Simulation summary

crystal; symmetry; functional; formation energy from the elements [eV per atom]
Pd4Ag2ZnHg; P4/mmm; optB86b-vdW; -0.21